Crystal  Space group  Case  Theory  Remark  Result
PdCu2Al3  P4/mmm  -0.8% biaxial strain in the (001) plane  r2SCAN-L  doubtful  ΔE vs. the undeformed cell 0.617 meV per atom
V₄CrMn  P4/mmm  biaxial ε_∥ = -1.2%, (100) plane  r²SCAN  doubtful  ΔE vs. the undeformed cell 4.694 meV per atom
In₄GaSb₂As₃  Cm  biaxial ε_∥ = -0.5%, (100) plane  MACE-MPA-0 (machine-learned potential)  -  ΔE vs. the undeformed cell 0.417 meV per atom; average of the two in-plane principal stresses (tension taken as positive) -0.433 GPa
Ga₅Al₃P₈  Amm2  -2% strain applied along the [001] axis  PBEsol  -  ΔE vs. the undeformed cell 2.339 meV per atom; uniaxial stress (+ tensile, − compressive) -1.757 GPa
MnFeZrGe₂  I-4m2  biaxial ε_∥ = +3%, (110) plane  CHGNet 0.3.0 (machine-learned potential)  -  ΔE vs. the undeformed cell 12.85 meV per atom; average of the two in-plane principal stresses (tension taken as positive) 4.320 GPa
27H-silicon carbide  -  +1% [11-20] uniaxial strain, lateral dimensions fixed  MACE-MPA-0 (machine-learned potential)  -  ΔE vs. the undeformed cell 1.476 meV per atom; uniaxial stress (+ tensile, − compressive) 4.459 GPa
Pb₃Cd₂S₅  I4/mmm  biaxial ε_∥ = +0.75%, (100) plane  PET-OMat-S (machine-learned potential)  -  ΔE vs. the undeformed cell 0.827 meV per atom; average of the two in-plane principal stresses (tension taken as positive) 0.719 GPa
Ti₃Ni₄Ge₂Si₂  Immm  ε_biax = +2% in the (001) plane, all other strains zero  SevenNet-0 (machine-learned potential)  -  ΔE vs. the undeformed cell 11.23 meV per atom; average of the two in-plane principal stresses (tension taken as positive) 6.476 GPa